Computed values

otherwise H-covered Si(110), band of the umbrella of SiH3 bonded to Si (one mode per cell) at the reacting site after the step SiH3CH3(g) → SiH3* + CH3* (at two bonded surface atoms (bare Si and bare Si)), 1.3 nm² cell by DFT-PBEsol (remark: not checked against measurements; the product may have lower forms; rough, from few k-points) => IIR per cell (in-plane, x + y) 180 km/mol
hydroxylated α-Al2O3(0001) surface with 15.3 bridging OH groups per nm², band of the bend of OH bonded to two Al (the highest in wavenumber of 3 such; 5 modes per cell) at the reacting site before the step Ru(dmbd)(CO)3 → Ru(dmbd)(CO)2* + CO (dmbd = 2,3-dimethylbutadiene), 1.4 nm² cell by r2SCAN+rVV10 (remark: not checked against measurements) => out-of-plane IR intensity per cell 37 km/mol
α-cristobalite SiO2(101) with a single-silanol density of 4.9 nm⁻², band of the Si-O stretch of OH bonded to Si (mixed with the bend of OH bonded to Si; motion of the slab's own bonds; 5 modes per cell) at the reacting site before the step O-SiMe3* + ZrCl4 → O-ZrCl3* + SiMe3Cl (earlier: SiMe3(NMe2) binds at O-H and loses NMe2 as HNMe2), 1.6 nm² cell by rev-vdW-DF2 (remark: not checked against measurements) => out-of-plane IR intensity per cell 360 km/mol
hydroxylated m-HfO2(-111) surface (OH coverage: 2.3 nm⁻² terminal, 2.3 nm⁻² bridging), band of the torsion of OH bonded to Hf (one mode per cell) at the reacting site before the step O-H* + Ru(EtCp)(dmpd) → O-Ru(EtCp)* + Hdmpd (dmpd = 2,4-dimethylpentadienyl), 1.3 nm² cell by r2SCAN+rVV10 (remark: not checked against measurements) => out-of-plane IR intensity per cell 51 km/mol
a-InGaZnO4 (6.9 OH/nm²), band of the O-H stretch of hydrogen-bonded OH bonded to two Zn (one mode per cell) at the reacting site after the step O-H* + O-ZnEt* → (O)2Zn* + C2H6 (earlier: ZnEt2 binds at O-H and loses Et as C2H6), 1.2 nm² cell by DFT-PBEsol (remark: not checked against measurements; one small patch, and a learned potential made the glass; the product may have lower forms; rough, from few k-points) => IIR per cell (in-plane, x + y) 610 km/mol
(10-10)-oriented β-Si3N4 with 4.5 NH2 and 4.5 NH surface species per nm², band of the wag of NH2 bonded to Si (the higher in wavenumber of 2 such; one mode per cell) at the reacting site after the step N-H* + HfCl4 → N-HfCl3* + HCl, 1.3 nm² cell by rev-vdW-DF2 (remark: not checked against measurements; the product may have lower forms) => out-of-plane IR intensity per cell 39 km/mol
hydroxylated bixbyite Y2O3(111), with 3.1 bridging OH per nm², band of the antisymmetric Si-C stretch of CH3 bonded to Si (mixed with the rock of CH3 bonded to Si; 2 modes per cell) at the reacting site after the step O-H* + SiMe3(NMe2) → O-SiMe3* + HNMe2, 1.9 nm² cell by rev-vdW-DF2 (remark: not checked against measurements; the product may have lower forms) => out-of-plane IR intensity per cell 0.4 km/mol
bare GaN(10-10), band of the Mo-O stretch of O bonded to Mo (one mode per cell) at the reacting site after the step MoO2Cl2 → MoO2Cl* + Cl*, 1.0 nm² cell by DFT-PBEsol (remark: not checked against measurements; the product may have lower forms) => out-of-plane IR intensity per cell 40 km/mol
4H-SiC(0001):H (1 H per top Si), band of the rock of CH3 bonded to N (mixed with the antisymmetric N-C stretch of CH3 bonded to N; the 2nd highest in wavenumber of 3 such; 4 modes per cell) at the reacting site after the step Si-H* + Hf(NMe2)4 → Si-Hf(NMe2)3* + HNMe2, 1.0 nm² cell by DFT-PBEsol (remark: not checked against measurements; the product may have lower forms) => out-of-plane IR intensity per cell 8.7 km/mol
(2×2)-O/Ru(0001), 0.25 ML in hcp hollow sites, band of the bend of CH bonded to two C and Pt (mixed with the C-C stretch of CH bonded to two C and Pt; antisymmetric deformation of CH3 bonded to Pt; the highest in wavenumber of 5 such; one mode per cell) at the reacting site after the step Pt(MeCp)Me3 → C9H15Pt* + H* (Pt(MeCp)Me3 dissociates at a C-H bond of the ring's methyl), 1.0 nm² cell by r2SCAN+rVV10 (remark: not checked against measurements; the product may have lower forms) => out-of-plane IR intensity per cell 6.4 km/mol
bare Mo(110), band of the C-H stretch of CH bonded to two C and two Mo (the lower in wavenumber of 2 such; one mode per cell) at the reacting site after the step aniline → NHPh* + H* (aniline dissociates at a bond to H), 1.1 nm² cell by DFT-PBEsol (remark: not checked against measurements; the product may have lower forms) => out-of-plane IR intensity per cell 0.0 km/mol
(110) face of GaAs whose topmost Ga atoms each carry one OH and whose topmost As atoms each carry one H, band of the bend of OH bonded to Ga (the higher in wavenumber of 2 such; 2 modes per cell) at the reacting site after the step O-H* + MoO2Cl2 → O-MoO2Cl* + HCl, 1.4 nm² cell by r2SCAN+rVV10 (remark: not checked against measurements; the product may have lower forms) => out-of-plane IR intensity per cell 15 km/mol
clean Ir(111), band of the umbrella of CH3 bonded to Al (one mode per cell) at the reacting site before the step Cl* + AlMe2* → AlMe2Cl (earlier: AlMe2Cl monomer dissociates at its bond to Cl), 1.0 nm² cell by r2SCAN+rVV10 (remark: not checked against measurements) => out-of-plane IR intensity per cell 5.3 km/mol
clean Si0.25Ge0.75(001)-2×1, band of the Si-Si stretch of SiH3 bonded to Si (mixed with the motion of the slab's own bonds; one mode per cell) at the reacting site after the step Si2H6(g) → Si2H5* + H* (at the two atoms of one dimer (bare Si and bare Si)), 2.5 nm² cell by DFT-PBEsol (remark: not checked against measurements; the product may have lower forms) => out-of-plane IR intensity per cell 0.1 km/mol